Crystal & System & Method & Dipole moment [D] & HOMO energy [eV] & Calculated HOMO-LUMO gap [eV] & Zero-point energy [kJ/mol] & Standard entropy at 298 K [J/(mol K)] & Harmonic wavenumber of the strongest infrared band [cm-1] \\
\hline
gaseous AlMe2(hmds) & hmds: bis(trimethylsilyl)amido & PBE0-D3(BJ) & 0.11 & -6.74 & 6.32 & 787.5 & 634 & 989 \\